Computed values

At the r2SCAN meta-GGA level, cobalt at the Σ19 (331)[1-10] symmetric tilt grain boundary in fcc copper (boundary loaded with 0.9 solute atoms per nm²) (remark: this method missed its lab check; the solute's site lies off the boundary plane) shows an energy change on moving the solute from its most stable bulk Cu site to the most stable segregation site (negative if bound) of 0.00 eV.